MoF6 adsorbed on bare Ru(10-10) surface (slab cell with a surface area of 0.92 nm²) was studied in transition-state theory on rev-vdW-DF2//r2SCAN+rVV10 (remark: this method missed its lab check on desorption; its electronic state is in doubt; r2SCAN+rVV10's magnetism here may be an artefact), where its Arrhenius activation energy of molecular desorption (250 °C) equals 2.66 eV, its log10 of the rate constant of molecular desorption in s⁻¹ (150 °C) equals -14.1, its log10 of the rate constant of molecular desorption in s⁻¹ (250 °C) equals -8.0, its log10 of the rate constant of molecular desorption in s⁻¹ (350 °C) equals -3.9 and its log10 of the rate constant of molecular desorption in s⁻¹ (450 °C) equals -1.0.
The reaction O-[C3H9Si]* + Hf(OiPr)4 → O-Hf(OiPr)3* + [C3H9Si]OiPr (Hf(OiPr)4 = tetraisopropoxohafnium) at a full inhibitor layer of (dimethylamino)trimethylsilane (bound by SiMe3(NMe2) + H* → SiC3H9* + C2H7N; 2.5 per nm²) on amorphous HfO2 with 6.7 OH per nm² (1.19 nm² cell, gas at 10 Pa) was studied in transition-state theory on HSE06-D3(BJ)//r2SCAN+rVV10 (remark: not checked against measurements; crowded by its periodic images; one patch of a glass that a learned potential made; with estimated vibrations), where its log10 of the net rate per site in s⁻¹, ignoring competing reactions (150 °C) equals -11.2, its log10 of the net rate per site in s⁻¹, ignoring competing reactions (250 °C) equals -10.6 and its log10 of the net rate per site in s⁻¹, ignoring competing reactions (350 °C) equals -10.1.
Within r2SCAN+rVV10, tetrakis(dimethylamido)hafnium adsorbed on a full inhibitor layer of butanethiol (bound by BuSH → C4H9S* + ½ H2; 6.1 per nm²), less one molecule per cell, on bare W(110) (1.48 nm² cell) (remark: the reference layer relaxed to a lower form) is found to have a shortest distance from the molecule's N to an inhibitor's H of 2.60 Å, a height of the precursor's Hf above the undisturbed layer's top heavy atom of 3.1 Å and a net Bader charge of the adsorbed molecule of 0.01 e.
The reaction O-H* + Ru(tmm)(CO)3 → O-Ru(CO)3(tmm·H)* (Ru(tmm)(CO)3 = tricarbonyl(trimethylenemethane)ruthenium) at a full inhibitor layer of acetylacetone (enol) (bound by Hacac + OH* → C5H7O2* + H2O; 2.5 per nm²) on amorphous RuO2 film on Ru(0001) bearing 3.8 OH/nm² (model of the native oxide on Ru) (1.57 nm² slab cell, gas phase at 10 Pa) was studied in transition-state theory on r2SCAN+rVV10 (remark: not checked against measurements; one patch of a glass that a learned potential made; with estimated vibrations), where its log10 of the prefactor of the reaction from the adsorbed state in s⁻¹ (250 °C) equals 12.4 and its log10 of the rate constant of the reaction from the adsorbed state in s⁻¹ (250 °C) equals -5.3.
The reaction C8H18O3P* + H* → C8H18 + HO3P* at a full inhibitor layer of octylphosphonic acid (bound by OctPO3H2 + NH2* → PC8H18O3* + NH3; 4.3 per nm²) on amorphous Si3N4 surface with 4.3 NH2 nm⁻² and 4.3 NH nm⁻² (slab cell with a surface area of 1.16 nm²) was studied in transition-state theory on rev-vdW-DF2//r2SCAN+rVV10 (remark: r2SCAN+rVV10 missed its lab check on layers' densities and losses; its edge-sharing tetrahedra may be unusually reactive; one patch of a glass that a learned potential made; other bonds change too; the slab has a lower form), where its log10 of the reverse rate constant in s⁻¹ (250 °C) equals 10.6.
Within r2SCAN+rVV10, the reaction HfCp(NMe2)3 → C11H22HfN3* + H* (by C-H scission; HfCp(NMe2)3 = (cyclopentadienyl)tris(dimethylamido)hafnium) at a full inhibitor layer of (dimethylamino)dimethyl(octyl)silane (bound by SiMe2(nOct)(NMe2) → SiC12H28N* + ½ H2; 1.3 per nm²) on bare Cu(111) surface (slab cell with a surface area of 1.48 nm²) (remark: not checked against measurements; the inhibitors move aside, over an unknown barrier) is found to have a transition-state energy (relative to the separated reactants) of 0.67 eV, an activation barrier (from the adsorbed state) of 1.44 eV and a shift of the transition-state energy by the inhibitor (inhibited less uninhibited surface, each at its best site) of 1.32 eV.
The reaction OH* + PhPO3H2 → C6H6O3P* + H2O (PhPO3H2 = phenylphosphonic acid) on SiOCH, modeled as methylated amorphous SiO2 with 2.8 Si-CH3 and 1.4 OH per nm² (1.45 nm² slab cell, gas phase at 10 Pa) was studied in transition-state theory on r2SCAN+rVV10 (remark: not checked against measurements; one patch of a glass that a learned potential made; the slab may have a lower form), where its Arrhenius activation energy of desorption of the gaseous product (250 °C) equals 0.38 eV, its log10 of the prefactor of desorption of the gaseous product in s⁻¹ (250 °C) equals 15.1 and its log10 of the rate constant of desorption of the gaseous product in s⁻¹ (250 °C) equals 11.5.
Within transition-state theory on optB88-vdW//r2SCAN+rVV10, bis(tert-butylimido)bis(dimethylamido)molybdenum adsorbed on TiN(111), with a full layer of O in the places of the next N, and H on one O in three (1.62 nm² cell, gas at 10 Pa) (remark: not checked against measurements) is found to have a log10 of the equilibrium fractional coverage by the intact molecule, ignoring reactions (250 °C) of -1.9.
Within transition-state theory on optB88-vdW//r2SCAN+rVV10, the reaction [C4H9S]* + HfCl4 → Cl* + [C4H9S]HfCl3* at a full inhibitor layer of butanethiol (bound by BuSH → C4H9S* + ½ H2; 5.0 per nm²), less one molecule per cell, on Mo(110), with half a layer of O in threefold hollows (2×1) (1.82 nm² cell, gas at 10 Pa) (remark: not checked against measurements; from a constrained structure, not a true saddle; the product can fall back, so it assumes a further step that takes 1 s; the reference layer relaxed to a lower form; the top may be a constrained point on the way into the layer; with estimated vibrations) is found to have a log10 of the net rate per site in s⁻¹, ignoring competing reactions (150 °C) of 1.6, a log10 of the net rate per site in s⁻¹, ignoring competing reactions (250 °C) of -0.6 and a log10 of the net rate per site in s⁻¹, ignoring competing reactions (350 °C) of -2.7.
Within transition-state theory on rev-vdW-DF2//r2SCAN+rVV10, the reaction [C4H9S]* + Ru(EtCp)2 → EtCp* + [C4H9S]Ru(EtCp) (Ru(EtCp)2 = bis(ethylcyclopentadienyl)ruthenium) at a full inhibitor layer of butanethiol (bound by BuSH + OH* → C4H9S* + H2O; 5.8 per nm²) on hydroxylated hexagonal La2O3(0001), with 10.0 OH per nm² (1.20 nm² cell, gas at 10 Pa) (remark: not checked against measurements; from a constrained structure, not a true saddle; the slab has a lower form; the surface has many forms, and lower ones may exist; with estimated vibrations) is found to have a log10 of the reaction probability per collision (250 °C) of -105.8.
Within transition-state theory on optB88-vdW//r2SCAN+rVV10 (no better than guessing on published processes), the initial uptake of (tert-butyl)phosphine with no inhibitor on Si0.5Ge0.5(100)-(2×1) with one H on each dimer atom versus amorphous SiO2 with 4.1 OH per nm² (precursor partial pressure 10 Pa) (remark: r2SCAN+rVV10 missed its lab check on sticking probabilities; first steps on ideal surfaces, not a film's selectivity; one patch of a glass that a learned potential made; the limits are for a further step that takes 1 s or no time; the slab has a lower form; this approach missed its lab check on selectivity; uptake on SiO2 may be too low) is found to have a lower limit of log10 of the uptake rate on H-terminated SiGe over that on SiO2 (400 °C) of 3.6, a lower limit of log10 of the uptake rate on H-terminated SiGe over that on SiO2 (500 °C) of 2.5, a lower limit of log10 of the uptake rate on H-terminated SiGe over that on SiO2 (600 °C) of 3.3, a upper limit of log10 of the uptake rate on H-terminated SiGe over that on SiO2 (400 °C) of 11.2, a upper limit of log10 of the uptake rate on H-terminated SiGe over that on SiO2 (500 °C) of 9.9 and a upper limit of log10 of the uptake rate on H-terminated SiGe over that on SiO2 (600 °C) of 8.9.
Within r2SCAN+rVV10, tricarbonyl(trimethylenemethane)ruthenium adsorbed on a full inhibitor layer of butanethiol (bound by BuSH + NH2* → C4H9S* + NH3; 3.4 per nm²), less one molecule per cell, on NH2/H-terminated Si(100)-(2×1) (one of each per dimer, all NH2 on the same side of the dimer row) (slab cell with a surface area of 1.18 nm²) is found to have a shortest distance from the molecule's H to an inhibitor's S of 2.74 Å and a height of the precursor's Ru above the undisturbed layer's top heavy atom of 0.7 Å.
H2 adsorbed on hydroxylated monoclinic ZrO2(-111), with 4.5 bridging OH per nm², carrying the product of O-H* + Ru(EtCp)(dmpd) → O-Ru(EtCp)* + Hdmpd (1.33 nm² slab cell, gas phase at 10 Pa) was studied in transition-state theory on HSE06-D3(BJ)//r2SCAN+rVV10 (remark: not checked against measurements; includes a rearrangement of the surface), where its log10 of the equilibrium fractional coverage by the intact molecule, ignoring reactions (250 °C) equals -8.8.